Computed values

Ba4MgS5 (R-3m), on the lattice of Ba4MgSe5; r²SCAN; mean distance to the nearest neighbour: 3.186 Å; mean distance from the S site to its 6 nearest neighbours: 3.216 Å
CaMgPO4F (C2/c, monoclinic), shear strain of +1.12% between the [100] and [010] directions; r²SCAN; mean distance to the nearest neighbour: 1.713 Å; shortest distance from Mg to its first shell of neighbours: 1.878 Å; longest distance from Mg to its first shell of neighbours: 2.127 Å
monoclinic InSe (C2/m), +3.38% shear strain between [010] and [100]; r2SCAN+D3(BJ); mean distance to the nearest neighbour: 2.679 Å; shortest distance from Se to its first shell of neighbours: 2.679 Å; longest distance from Se to its first shell of neighbours: 2.688 Å
GaAlSe2 (gallium aluminum selenide) (P-6m2, hexagonal), with the lattice vectors of GaAlTe2; HSE06+D3; mean distance to the nearest neighbour: 2.535 Å; mean distance from the Se site to its 3 nearest neighbours: 2.557 Å
HgZn4Se2Te3 (R3m, rhombohedral), uniaxial strain ∥ [11-20]: +2.4%, transverse dimensions constant; r²SCAN; mean distance to the nearest neighbour: 2.591 Å; shortest distance from Se to its first shell of neighbours: 2.468 Å; longest distance from Se to its first shell of neighbours: 2.657 Å
CdSiN2 (I-4m2), on the lattice of CdCN2; r²SCAN; mean distance to the nearest neighbour: 1.677 Å; mean distance from the Si site to its 2 nearest neighbours: 1.552 Å
K3NaSe4O10 (Pm, monoclinic), with the lattice vectors of K3NaS4O10; r²SCAN; mean distance to the nearest neighbour: 1.856 Å; mean distance from the Se site to its first shell of neighbours: 1.651 Å
intermetallic Hf3ZrAu4Al4 (Imm2, orthorhombic); r²SCAN (remark: doubtful: the cells may differ in a second way, such as a distortion that only some of them made, so their differences needn't come from the stated change); mean distance to the nearest neighbour: 2.693 Å
ZrTi2GeO8 (I-4), on the lattice of Hf2ZrGeO8; HSE; mean distance to the nearest neighbour: 1.889 Å; mean distance from the Ti site to its first shell of neighbours: 2.072 Å
half-Heusler TiIrAs, +1% biaxial strain in (001), no Poisson relaxation; r²SCAN; mean distance to the nearest neighbour: 2.574 Å; shortest distance from As to its first shell of neighbours: 2.574 Å; longest distance from As to its first shell of neighbours: 2.574 Å
Sc2Ni2Ge (scandium nickel germanide) (Immm, orthorhombic), +3% biaxial strain in (010), no Poisson relaxation; r²SCAN; mean distance to the nearest neighbour: 2.547 Å; shortest distance from Ni to its first shell of neighbours: 2.389 Å; longest distance from Ni to its first shell of neighbours: 2.860 Å
Sr2MgS3 (P-3m1), on the lattice of Ca2MgS3; r²SCAN; mean distance to the nearest neighbour: 2.733 Å; mean distance from the Sr site to its 6 nearest neighbours: 2.855 Å
RaBaSe2 (R-3m), on the lattice of RaSrSe2; HSE; mean distance to the nearest neighbour: 3.259 Å; mean distance from the Ba site to its 6 nearest neighbours: 3.242 Å
intermetallic Pd2Cu3In3 (P-62m, hexagonal), with the lattice vectors of Pd2Au3In3; r²SCAN; mean distance to the nearest neighbour: 2.711 Å; mean distance from the Cu site to its 12 nearest neighbours: 2.997 Å
Mg3VO4 (magnesium vanadium oxide) (P2/c, monoclinic), -3.6% biaxial strain in (100), no Poisson relaxation; HSE; mean distance to the nearest neighbour: 2.036 Å; shortest distance from Mg to its first shell of neighbours: 2.016 Å; longest distance from Mg to its first shell of neighbours: 2.077 Å
Cd2InPN4 (Pmn21, orthorhombic), with the lattice vectors of Mg2InPN4; r²SCAN; mean distance to the nearest neighbour: 1.797 Å; mean distance from the Cd site to its 4 nearest neighbours: 2.140 Å
magnesium azide (Fddd, orthorhombic); r²SCAN; mean distance to the nearest neighbour: 1.287 Å; mean distance from the Mg site to its 8 nearest neighbours: 2.532 Å
Sn4Se2STe (Cmmm, orthorhombic), with the lattice vectors of Pb4Se2STe; r²SCAN; mean distance to the nearest neighbour: 3.056 Å; mean distance from the Sn site to its 6 nearest neighbours: 3.109 Å
AlSiSe (R-3m, rhombohedral), with the lattice vectors of AlSiS; rev-vdW-DF2; mean distance to the nearest neighbour: 2.380 Å; mean distance from the Se site to its 3 nearest neighbours: 2.433 Å
Ta2PtPd (Amm2), on the lattice of Zr2PtPd; r²SCAN; mean distance to the nearest neighbour: 2.774 Å; mean distance from the Ta site to its 7 nearest neighbours: 2.855 Å
intermetallic MnFe2Pt3 (P2/m, monoclinic), with the lattice vectors of MnFe2Ni3; GGA-PBEsol (remark: doubtful); mean distance to the nearest neighbour: 2.461 Å; mean distance from the Pt site to its 12 nearest neighbours: 2.478 Å
MgAl2O4 spinel (Fd-3m), +1.6% uniaxial strain along [110], other dimensions held; r²SCAN; mean distance to the nearest neighbour: 1.924 Å; shortest distance from Al to its first shell of neighbours: 1.919 Å; longest distance from Al to its first shell of neighbours: 1.931 Å
TiIrSb (titanium iridium antimonide) (F-43m, cubic), with the lattice vectors of TiIrBi; r²SCAN; mean distance to the nearest neighbour: 2.716 Å; mean distance from the Sb site to its 4 nearest neighbours: 2.716 Å
MgZn2O3 (magnesium zinc oxide) (I-4m2, tetragonal), -2.25% biaxial strain in (110), no Poisson relaxation; r²SCAN; mean distance to the nearest neighbour: 1.940 Å; shortest distance from Mg to its first shell of neighbours: 1.930 Å; longest distance from Mg to its first shell of neighbours: 1.930 Å
intermetallic Sc4HfCu (P4/mmm, tetragonal), with the lattice vectors of Sc4HfAg; r²SCAN; mean distance to the nearest neighbour: 3.012 Å; mean distance from the Cu site to its 12 nearest neighbours: 2.946 Å
RbAgC2 (rubidium silver carbide) (P4/mmm, tetragonal), with the lattice vectors of KAgC2; r²SCAN; mean distance to the nearest neighbour: 1.894 Å; mean distance from the Rb site to its 8 nearest neighbours: 3.070 Å
intermetallic TiTa4Mo (C2/m, monoclinic), uniaxial strain ∥ [100]: +1.5%, transverse dimensions constant; r²SCAN; mean distance to the nearest neighbour: 2.785 Å; shortest distance from Mo to its first shell of neighbours: 2.749 Å; longest distance from Mo to its first shell of neighbours: 2.813 Å
double perovskite Ba2ScSbO6, with the lattice vectors of Ba2GaSbO6; r²SCAN; mean distance to the nearest neighbour: 2.153 Å; mean distance from the Sc site to its 6 nearest neighbours: 2.063 Å
ScGe2NbO8 (I-4m2), on the lattice of YGe2NbO8; r²SCAN; mean distance to the nearest neighbour: 1.827 Å; mean distance from the Sc site to its 8 nearest neighbours: 2.264 Å
In3Al5P6As2 (R3m, rhombohedral), with the lattice vectors of In3Al5P6Sb2; r²SCAN; mean distance to the nearest neighbour: 2.482 Å; mean distance from the As site to its 4 nearest neighbours: 2.541 Å
Ca2RhPt3 (R-3m), +6.75% shear strain between [1-100] and [0001]; r²SCAN; mean distance to the nearest neighbour: 2.788 Å; shortest distance from Ca to its first shell of neighbours: 3.069 Å; longest distance from Ca to its first shell of neighbours: 3.314 Å
2H delafossite silver aluminum oxide, +2% biaxial strain in (0001), no Poisson relaxation; r²SCAN; mean distance to the nearest neighbour: 1.985 Å; shortest distance from O to its first shell of neighbours: 1.941 Å; longest distance from O to its first shell of neighbours: 2.119 Å